First-principles data

* TlRbO (space group #129), P-on-O substitution, 1/8 substitution: GGA-PBEsol average distance from the dopant site to its nearest neighbor 2.731 Å, relative variation of the volume per atom -7.360 %